Simulation summary

Within optB88-vdW, P [Cmce] (A17 type, a < c < b, [001] tensile loading with all other stress components relaxed) is found to have a true stress at 15% elongation of 5.52 GPa, a true stress at 17.5% elongation of 6.04 GPa, a true stress at 20% elongation of 6.60 GPa, a true stress at 22.5% elongation of 6.96 GPa, a true stress at 25% elongation of 7.12 GPa and a true stress at 27.5% elongation of 7.21 GPa.